First-principles data

| Formula | Symmetry | Case | Method | Remark | Result |
|---|---|---|---|---|---|
| CoCu4 | - | (0001) film, about 10 Å thick ({111} on the underlying cubic axes), with Ag for the outermost Cu | HSE06 | - | magnetic moment 0.41 μB per atom |
| BaAg2SnS2Se2 | C2, #5 | - | r2SCAN+SOC | doubtful: it includes the strain energy of another functional's geometry | formation energy -0.90 eV per atom |
| Pd8Au intermetallic | I4/mmm, #139 | (100)-oriented surface, 12.4 Å thick film | HSE06 | - | work function 4.73 eV |
| Fe6PdNi5 intermetallic | Cmmm, #65 | (010)-oriented surface, 5.3 Å thick film | PBEsol+DMFT | - | largest lasting moment of a d shell in the paramagnet 2.722 μB; largest instantaneous moment of a d shell 2.867 μB |
| GaPSSe3 | P1, #1 | Cl_S defect, site fraction 1/6 | r2SCAN | - | net spin moment of the cell 1 μB; largest spin moment on one atom 0.251 μB |
| CrAl8 intermetallic | I4/mmm, #139 | (001)-oriented surface, 5.9 Å thick film | r2SCAN+rVV10 | - | surface energy 1.41 J/m² |
| Pd2Ag5 | P-1 | neutral Ag vacancy (next to 8 Ag and 4 Pd), 28-atom cell | HISS | - | density of states within about 0.4 eV of the Fermi level 0.201 states/eV per atom |
| barium tin germanide Ba2SnGe | Amm2, #38 | (010)-oriented surface, 5.2 Å thick film | MGGAC | - | electron affinity 1.64 eV |